crystal, symmetry, method, calculated difference between the lowest direct and fundamental band gaps (E_dir − E_g) in DD-RSH-CAM [eV]
Cd2ZnTe3 (cadmium zinc telluride), No. 44, DD-RSH-CAM with spin-orbit coupling, 0.00
orthorhombic perovskite strontium zirconium trioxide, No. 62, DD-RSH-CAM with spin-orbit coupling, 0.05
TiNb3O6, R-3, DD-RSH-CAM with spin-orbit coupling, 0.22
Li4Sn3O8, R-3m, DD-RSH-CAM with spin-orbit coupling, 0.00
K6O7Si2, No. 14, DD-RSH-CAM, 0.00
Cs2Sn2O3 (cesium tin oxide), No. 62, DD-RSH-CAM with spin-orbit coupling, 0.01
K3Ag3As2 (potassium silver arsenide), No. 166, DD-RSH-CAM with spin-orbit coupling, 0.00
PdGeS, Pca21, DD-RSH-CAM with spin-orbit coupling, 0.44
alpha-calcium difluoride, -, DD-RSH-CAM, 0.27
Mg2Al2S5 (magnesium aluminum sulfide), No. 164, DD-RSH-CAM, 0.23
Mg2Cd3Se5, I-4m2, DD-RSH-CAM with spin-orbit coupling, 0.00
Ag2BaGeS4, No. 121, DD-RSH-CAM with spin-orbit coupling, 0.45
K4Zr5O12 (potassium zirconium oxide), No. 164, DD-RSH-CAM with spin-orbit coupling, 0.00
stannite-type CuInSe4Zn2, -, DD-RSH-CAM with spin-orbit coupling, 0.00
MgGa2GeN4, I-42m, DD-RSH-CAM with spin-orbit coupling, 0.00
La2Sn2O7, Fd-3m, DD-RSH-CAM with spin-orbit coupling, 0.00
Ca3GeO, No. 62, DD-RSH-CAM with spin-orbit coupling, 0.00
AsLiN2, No. 33, DD-RSH-CAM with spin-orbit coupling, 0.20
CaAl2S4, Imma, DD-RSH-CAM, 0.00
CaTi2SnO6 (calcium titanium tin oxide), No. 26, DD-RSH-CAM with spin-orbit coupling, 0.17
AlBCaO4, No. 37, DD-RSH-CAM, 0.00
K2HfF6, C2/c, DD-RSH-CAM with spin-orbit coupling, 0.08
Bi3InO18Si6, No. 143, DD-RSH-CAM with spin-orbit coupling, 0.02
AsMgPSn, No. 24, DD-RSH-CAM with spin-orbit coupling, 0.00